Calculated properties

Q: What does r2SCAN+rVV10 give for the etch step (*O)2Si(OH)2 + H2O(g) → (*O)Si(OH)3 + *OH (H2O breaking the Si-O back bond, with a neighbouring group of the surface as the proton's relay) on SiO₂(0001) (α-quartz, 9.7 geminal SiOH/nm²) (1.44 nm² cell) (remark: charges from the smooth valence density)?
A: The total Bader charge of the gas-derived atoms at the transition state is -0.04 e and the sum of the Bader charges of the atoms from the gas phase (products adsorbed) is -0.07 e.